Q: What does r2SCAN+D4 give for Al2In3N2P3 [R3m] (+1.2% uniaxial strain along [1-100])?
A: The energy relative to the unstrained cell is 0.888 meV/atom and the uniaxial stress, positive in tension is 1.377 GPa.

Q: What does GFN1-xTB (tight binding) give for β-silver cadmium iodide [I-42m] (-1.2% biaxial strain in the (100) plane)?
A: The energy relative to the unstrained cell is 0.527 meV/atom and the mean in-plane stress, positive in tension is -0.190 GPa.

Q: What does r2SCAN give for BrClH2Na4O2 [Pm] (-1% uniaxial strain along [010])?
A: The energy relative to the unstrained cell is 0.314 meV/atom and the uniaxial stress, positive in tension is -0.633 GPa.

Task: estimate the r2SCAN result for In2Al5As6Sb [R3m] (-2.25% biaxial strain in the (0001) plane).
Answer: energy relative to the unstrained cell 11.83 meV/atom and mean in-plane stress, positive in tension -3.278 GPa

Q: What does r2SCAN give for Al2As3In2P [P-4m2] (+2% biaxial strain in the (110) plane)?
A: The energy relative to the unstrained cell is 6.065 meV/atom and the mean in-plane stress, positive in tension is 1.911 GPa.

Task: estimate the PET-OMat-S (machine-learned potential) result for tetragonal perovskite SRO [I4/mcm] (-1% biaxial strain in the (110) plane).
Answer: energy relative to the unstrained cell 2.695 meV/atom and mean in-plane stress, positive in tension -3.344 GPa

Q: What does EAM (force field) give for AuCoCu [P3m1] (+3% biaxial strain in the (11-20) plane, other dimensions held)?
A: The energy relative to the unstrained cell is 24.16 meV/atom and the mean in-plane stress, positive in tension is 9.057 GPa.

Q: What does BEEF-vdW give for K2NiF4-type dicalcium silicate (+2% biaxial strain in the (100) plane)?
A: The energy relative to the unstrained cell is 7.032 meV/atom and the mean in-plane stress, positive in tension is 5.213 GPa.